DFT results

crystal	space group	system	functional	Seebeck coefficient at 300 K (doping 1e+18 per cm³) [μV/K]	Seebeck coefficient at 300 K (doping 1e+19 per cm³) [μV/K]	Seebeck coefficient at 300 K (doping 1e+20 per cm³) [μV/K]	Seebeck coefficient at 300 K (doping 1e+21 per cm³) [μV/K]
calcium palladium fluoride (CaPdF4)	I4/mcm	conduction electrons	HSE06 + spin-orbit coupling	-662	-464	-270	-107